Simulation summary

Within r2SCAN on r2SCAN+rVV10 geometries, a surface Al atom (bonded to 3 O, and to Cl of the adsorbate; 0.7 Å above the adsorbate-free surface's top heavy atom; one of 2 alike) beside reacted BCl3 (split into BCl2 (on Al and O) and Cl (on Al)) on clean α-Al2O3(0001) surface (coverage 0.73 per nm²) (remark: other products may be lower) is found to have a ground-state partial charge on Al from Bader analysis of 2.47 e, a Bader charge of Al with the core hole (hole charge included) of 2.88 e and an initial-state ΔBE(Al 2p3/2) range across like atoms (max − min) of 0.28 eV.